First-principles data

When 3C-SiC:NV⁻ with one back C at an applied strain of (−2, −2, 0)% is calculated with r²SCAN energies of spin-polarised determinants, the singlet energy relative to the triplet is 0.13 eV.

When Ca2MgS3 (P2/m) is calculated with HSE06 hybrid DFT, the calculated energy gap is 3.77 eV.

We ran r2SCAN meta-GGA on Ca$_{2}$TiSnO$_{6}$ (P2$_{1}$/c, #14) and found that its mass density is 4.84 g/cm^3, its ΔE vs. competing phases is 9 meV atom⁻¹ and its cohesive energy E$_{c}$ is 5.88 eV atom⁻¹.

We ran r2SCAN meta-GGA on AcAlO3 (P63/mmc) and found that its mass density is 8.50 g/cm^3, its ΔE vs. competing phases is 44 meV atom⁻¹ and its cohesive energy E$_{c}$ is 6.68 eV atom⁻¹.